First-principles data

| compound | case | theory | remark | surface stress along the cell's 5.25 Å edge (positive if tensile) [N/m] | surface stress perpendicular to the cell's 5.25 Å edge (positive if tensile) [N/m] | magnitude of the shear surface stress along the cell's 5.25 Å edge [N/m] |
|---|---|---|---|---|---|---|
| free-standing (110) slab of monoclinic (P21/c) HfO2 with 8 cation layers | substitutional NH on O sites, 1 per side per 38 Å² cell | r²SCAN+rVV10 | not checked against measurements | -3.02 | 1.46 | 0.07 |